the gas-phase dissociation GaMe2(OEt) → GaMe(OEt) + CH3 | r2SCAN-D4//ωB97X-D3(BJ) (remark: not checked against measurements) | bond dissociation energy at 0 K 2.92 eV
the gas-phase dissociation RhH3 → RhH2 + H | r2SCAN-D4//ωB97X-D3(BJ) (remark: not checked against measurements) | bond dissociation energy at 0 K 2.92 eV
the gas-phase dissociation AsH2(iPr) → AsH2 + iPr | B2GP-PLYP-D3(BJ)//ωB97X-D3(BJ) (remark: not checked against measurements) | bond dissociation energy at 0 K 2.41 eV
gas-phase dissociation SnMe(NMe2) → Sn(NMe2) + CH3 | r2SCAN-D4//ωB97X-D3(BJ) (remark: not checked against measurements) | bond dissociation energy at 0 K 2.24 eV
the gas-phase dissociation Y(tBu)Cl2 → Y(tBu)Cl + Cl | B2GP-PLYP-D3(BJ)//ωB97X-D3(BJ) (remark: not checked against measurements) | bond dissociation energy at 0 K 5.39 eV
gas-phase dissociation SnMe3(OAc) → SnMe3 + OAc | PBE0-D3(BJ)//ωB97X-D3(BJ) (remark: not checked against measurements) | bond dissociation energy at 0 K 3.93 eV
gas-phase bond fission of HfCl(NH2) yielding Hf(NH2) + Cl | B2GP-PLYP-D3(BJ)//ωB97X-D3(BJ) (remark: not checked against measurements; the spin-orbit correction may lower a closed shell slightly too much) | bond dissociation energy at 0 K 5.25 eV
the gas-phase dissociation RhOI → RhI + O | CCSD(T)//ωB97X-D3(BJ) (remark: not checked against measurements; some of this molecule's thresholds have a large triples correction) | bond dissociation energy at 0 K 3.86 eV
gas-phase dissociation ZnEt2(OMe2) → ZnEt2 + Me2O | ωB97M-V//ωB97X-D3(BJ) (remark: not checked against measurements) | bond dissociation energy at 0 K 0.29 eV
gas-phase dissociation GeH(OMe)2 → Ge(OMe)2 + H | CCSD(T)//ωB97X-D3(BJ) (remark: not checked against measurements) | bond dissociation energy at 0 K 1.06 eV
gas-phase dissociation Y(OMe) → Y + OCH3 | B2GP-PLYP-D3(BJ)//ωB97X-D3(BJ) (remark: not checked against measurements; an atom's spin-orbit lowering may be too small) | bond dissociation energy at 0 K 5.27 eV
TeO2(OH)2 → TeO2(OH) + OH (gas phase) | r2SCAN-D4//ωB97X-D3(BJ) (remark: not checked against measurements) | bond dissociation energy at 0 K 2.61 eV
the gas-phase dissociation YF2 → YF + F | ωB97M-V//ωB97X-D3(BJ) (remark: not checked against measurements) | bond dissociation energy at 0 K 6.20 eV
the gas-phase dissociation InCl(OiPr) → In(OiPr) + Cl | r2SCAN-D4//ωB97X-D3(BJ) (remark: not checked against measurements) | bond dissociation energy at 0 K 2.28 eV
gas-phase dissociation SiH(NHMe) → SiH + NHMe | CCSD(T)//ωB97X-D3(BJ) (remark: not checked against measurements) | bond dissociation energy at 0 K 4.32 eV
Si(OH)3 → Si(OH)2 + OH (gas phase) | B2GP-PLYP-D3(BJ)//ωB97X-D3(BJ) (remark: not checked against measurements) | bond dissociation energy at 0 K 3.41 eV
gas-phase dissociation SiMe2Ph → SiMe2 + Ph | PBE0-D3(BJ)//ωB97X-D3(BJ) (remark: not checked against measurements) | bond dissociation energy at 0 K 3.32 eV
gas-phase dissociation GaMe2(NEt2) → GaMe2 + NEt2 | r2SCAN-D4//ωB97X-D3(BJ) (remark: not checked against measurements) | bond dissociation energy at 0 K 3.13 eV
the gas-phase dissociation FeF2(CO)4 → FeF2(CO)3 + CO | PBE0-D3(BJ)//ωB97X-D3(BJ) (remark: not checked against measurements; a ground state's spin is unsure) | bond dissociation energy at 0 K 0.10 eV
gas-phase bond fission of BHF2 yielding BHF + F | r2SCAN-D4//ωB97X-D3(BJ) (remark: not checked against measurements) | bond dissociation energy at 0 K 7.25 eV
the gas-phase dissociation Ni(OAc) → Ni + OAc | PBE0-D3(BJ)//ωB97X-D3(BJ) (remark: not checked against measurements) | bond dissociation energy at 0 K 3.73 eV
gas-phase dissociation GeCl2(OtBu) → GeCl2 + OtBu | ωB97M-V//ωB97X-D3(BJ) (remark: not checked against measurements) | bond dissociation energy at 0 K 1.70 eV
YCl3(C2H4) → YCl3 + C2H4 (gas phase) | B2GP-PLYP-D3(BJ)//ωB97X-D3(BJ) (remark: not checked against measurements) | bond dissociation energy at 0 K 0.86 eV
gas-phase dissociation GaCl3(thf) → GaCl2(thf) + Cl, thf: tetrahydrofuran | PBE0-D3(BJ)//ωB97X-D3(BJ) (remark: not checked against measurements) | bond dissociation energy at 0 K 4.41 eV
BH2(SiH3) → BH2 + SiH3 (gas phase) | ωB97M-V//ωB97X-D3(BJ) (remark: not checked against measurements) | bond dissociation energy at 0 K 3.72 eV
the gas-phase dissociation TaO(OH)3 → Ta(OH)3 + O | PBE0-D3(BJ)//ωB97X-D3(BJ) (remark: not checked against measurements) | bond dissociation energy at 0 K 8.02 eV
gas-phase bond fission of CrOBr yielding CrBr + O | CCSD(T)//ωB97X-D3(BJ) (remark: not checked against measurements; some of this molecule's thresholds have a large triples correction) | bond dissociation energy at 0 K 5.13 eV
the gas-phase dissociation IrCl(CO) → IrCl + CO | ωB97M-V//ωB97X-D3(BJ) (remark: not checked against measurements) | bond dissociation energy at 0 K 2.38 eV
gas-phase bond fission of SO2 yielding SO + O | B2GP-PLYP-D3(BJ)//ωB97X-D3(BJ) (remark: not checked against measurements) | bond dissociation energy at 0 K 5.37 eV
the gas-phase dissociation MnBr3 → MnBr2 + Br | r2SCAN-D4//ωB97X-D3(BJ) (remark: not checked against measurements) | bond dissociation energy at 0 K 1.74 eV
gas-phase bond fission of W(O)H yielding WO + H | B2GP-PLYP-D3(BJ)//ωB97X-D3(BJ) (remark: not checked against measurements; a ground state's spin is unsure) | bond dissociation energy at 0 K 2.59 eV
gas-phase bond fission of CoHCl yielding CoH + Cl | PBE0-D3(BJ)//ωB97X-D3(BJ) (remark: not checked against measurements) | bond dissociation energy at 0 K 4.03 eV